Calculated properties

a Si dangling bond (backed by three Si) with added O near the interface of Al2O3 on Si(001), 0.9 Å into the Si from interface 1, the upper (001) face of Si against Al2O3 by HISS (remark: one site in one model; shallow levels aren't counted; a lower structure may be missing; the passivant also bonds to other atoms) => stable charge across the gap of Si -1 e
P-substituted Si dangling-bond site (two Si and one O back-bonds) near the HfSiO$_4$/Si(001) interface, 0.7 Å into the Si from interface 1, the upper (001) face of Si against HfSiO4 by HSE06 (remark: one site in one model; shallow levels aren't counted) => stable charge across the gap of Si 0.00 e
silicon dangling-bond site (two N and one O back-bonds) occupied by Sb, near the interface of a Si$_4$O$_5$N$_2$ layer on Si(001), 4.1 Å into the amorphous Si4O5N2 from interface 1 by HISS (remark: one site in one model; shallow levels aren't counted) => stable charge across the gap of Si 0.00 e
N dangling bond (backed by two Si) with added OH near the interface of nitrided SiO2 on Si(001), 2.0 Å into the amorphous SiO2 from interface 2 by r2SCAN (remark: one site in one model; shallow levels aren't counted; a lower structure may be missing) => stable charge across the gap of Si 0.00 e